| formula | space group | system | functional | avg. transverse strain εT [%] |
|---|---|---|---|---|
| InGa4AlAs6 | P3m1 | -1.5% uniaxial strain along [0001] | GGA-PBEsol | 0.290 |
| GaIn₂PAs₂ | P3m1 | +1% strain applied along the [0001] axis | GGA-PBEsol | -0.223 |
| ordered CuIn₀.₅Al₀.₅Se₂ | P3̄m1 | +2.25% strain applied along the [112̄0] axis | GGA-PBE | -0.558 |
| V₃MnLi₂O₈ | R3m | -1.5% strain applied along the [0001] axis | GGA-PBE | 0.344 |
| ordered InGa₀.₅Al₀.₅O₃ | R3 | +3% strain applied along the [0001] axis | GGA-PBE | -0.529 |
| La4HfZr2O12 | R-3 | -1% uniaxial strain along [11-20] | GGA-PBEsol | 0.349 |
| Ge3Si3N8 | R3 | +0.75% uniaxial strain along [0001] | GGA-PBE | -0.142 |
| Li₃Mn₂La | P6/mmm | -2.4% strain applied along the [11̄00] axis | GGA-PBEsol | 0.672 |
| NbSrSbS₆ | P312 | -1.5% strain applied along the [0001] axis | LDA | 0.319 |
| MnMgTe₂ | P4̄m2 | +2.4% strain applied along the [001] axis | GGA-PBE | -0.956 |
| Al₂BiLaO₆ | I4̄2m | -1% strain applied along the [001] axis | r²SCAN | 0.319 |
| ordered Hf₀.₇₅Zr₀.₂₅C | R3̄m | -1.5% strain applied along the [0001] axis | GGA-PBE | 0.326 |
| ordered ZnS₀.₆Se₀.₄ | R3m | +1.2% strain applied along the [11̄00] axis | LDA | -0.357 |
| SrGa2 | P6/mmm | +1.6% uniaxial strain along [1-100] | GGA-PBEsol | -0.326 |
| V3Fe3Sn2 | P-6m2 | +4.5% uniaxial strain along [0001] | GGA-PBE | -1.127 |
| W₃NbSSe₇ | P3m1 | +2% strain applied along the [11̄00] axis | PBE+D3(BJ) | -0.361 |
| FeCo2Si6 | P-3m1 | -2% uniaxial strain along [0001] | GGA-PBEsol | 0.695 |
| ordered Ge₀.₇₅Si₀.₂₅ | P3m1 | -1.2% strain applied along the [11̄00] axis | GGA-PBEsol | 0.240 |
| ZnSnN2 | P-6m2 | +2% uniaxial strain along [1-100] | GGA-PBEsol | -0.713 |
| B₂NP | P3m1 | +1% strain applied along the [0001] axis | GGA-PBEsol | -0.107 |
| ilmenite-type MnGeO₃ | R3̄ | -3.6% strain applied along the [0001] axis | r²SCAN | 0.860 |
| w-BN | P63mc | -1.5% uniaxial strain along [11-20] | GGA-PBEsol | 0.146 |
| AgPt | P6̄m2 | +2.25% strain applied along the [0001] axis | GGA-PBEsol | -0.500 |
| wurtzite CdSe | - | +1% strain applied along the [0001] axis | GGA-PBEsol | -0.320 |
| ordered Si₀.₅Ge₀.₃Sn₀.₂ | R3m | -2.4% strain applied along the [0001] axis | r²SCAN | 0.451 |
| Li₅AuCl₆ | R3 | -1.2% strain applied along the [0001] axis | GGA-PBE | 0.484 |
| MoSi2-type CuHf₂ | - | -1.2% strain applied along the [001] axis | GGA-PBEsol | 0.433 |
| ordered HgSe₀.₅Te₀.₅ | R3m | -2% strain applied along the [0001] axis | GGA-PBE | 0.577 |
| InTe | P6₃/mmc | +0.75% strain applied along the [112̄0] axis | PBE+D3(BJ) | -0.187 |
| Pd2Si | P-62m | +2.4% uniaxial strain along [1-100] | r²SCAN | -1.024 |
| Co₃Rh | P6̄m2 | +1.2% strain applied along the [0001] axis | GGA-PBEsol | -0.266 |
| ordered Hf₀.₅Zr₀.₅C | P4/mmm | -3.6% strain applied along the [001] axis | GGA-PBEsol | 0.660 |